Computed values

* Hf4Ru5In (11-20) [R-3m, no. 166]: r2SCAN surface energy γ 2.40 J m-2
* LaWN3 [R3c], (01-12) surface: r2SCAN (remark: may be polar) surface energy γ 1.70 J m-2
* Y2FeCrO6 (211) [P21/c, no. 14]: r2SCAN+U surface energy γ 1.53 J m-2
* Pd4Ge (221) [P-1, no. 2]: r2SCAN surface energy γ 1.31 J m-2
* samarium(III) telluride (Sm2Te3) [Immm, no. 71], (011) surface plane: r2SCAN+rVV10 surface energy γ 0.42 J m-2
* Ba3PdCd3 (10-1) [C2/m, no. 12]: r2SCAN surface energy γ 0.45 J m-2
* Pt2MnAl (100) [I4/mmm, no. 139]: r2SCAN surface energy γ 1.29 J m-2
* ThRu2B2 (110) [Fddd, no. 70]: r2SCAN surface energy γ 1.98 J m-2
* BaLa2O2 (107) [I4/mmm, no. 139]: r2SCAN surface energy γ 0.49 J m-2
* Ni4FeS4 (101) [I-42m, no. 121]: r2SCAN surface energy γ 0.64 J m-2
* LiSn2Se3 (103) [Immm, no. 71]: r2SCAN+rVV10 surface energy γ 0.36 J m-2
* Y2Ni9Ga [Cmmm], (110) surface: r2SCAN surface energy γ 1.97 J m-2
* TlAgTe (201) [Pnma, no. 62]: r2SCAN+rVV10 surface energy γ 0.41 J m-2
* Ba16Zr12Ti3GeO48 (110) [Fm-3m, no. 225]: r2SCAN surface energy γ 1.14 J m-2
* Mn3Sn2 (201) [Pnma, no. 62]: r2SCAN surface energy γ 1.04 J m-2
* Na3AsSe3 (110) [P213, no. 198]: r2SCAN surface energy γ 0.30 J m-2
* beta-indium sulfide (110): r2SCAN surface energy γ 0.38 J m-2
* YMn2Ge2 (103) [I4/mmm, no. 139], no spin: r2SCAN surface energy γ 1.06 J m-2
* Zr5Hg2In [I4/mmm], (116) surface: r2SCAN surface energy γ 1.59 J m-2
* Ba2CuSn3 (010) [Fmmm, no. 69]: r2SCAN surface energy γ 0.76 J m-2
* LiPdSn4 (105) [I4/mcm, no. 140]: r2SCAN+rVV10 surface energy γ 0.62 J m-2
* Sc2IrAg (211) [Fm-3m, no. 225]: r2SCAN+rVV10 surface energy γ 1.81 J m-2
* Ta2GaC MAX phase [P63/mmc], (20-21) surface: r2SCAN surface energy γ 2.22 J m-2
* Zn3In2Te6 [R3], (2-1-13) surface: r2SCAN+rVV10 (remark: may be polar) surface energy γ 0.51 J m-2
* GeSi7O16 (01-11) [P3121, no. 152]: r2SCAN surface energy γ 1.31 J m-2
* Au3Pb2 (111) [Fdd2, no. 43]: r2SCAN+rVV10 surface energy γ 0.80 J m-2
* CaMg2As2 (10-11) [P-3m1, no. 164]: r2SCAN surface energy γ 0.60 J m-2
* Sr3Mg16 (10-12) [P63/mmc, no. 194]: r2SCAN surface energy γ 0.74 J m-2
* Cs4BaCl6 [R-3c], (10-11) surface: r2SCAN+rVV10 surface energy γ 0.25 J m-2
* In5Bi3 [I4/mcm], (213) surface: r2SCAN+rVV10 surface energy γ 0.49 J m-2
* Sc6O (2-1-13) [R-3, no. 148]: r2SCAN+rVV10 surface energy γ 1.34 J m-2
* Ca3Zr2O7 (511) [Cmcm, no. 63]: r2SCAN+rVV10 surface energy γ 1.42 J m-2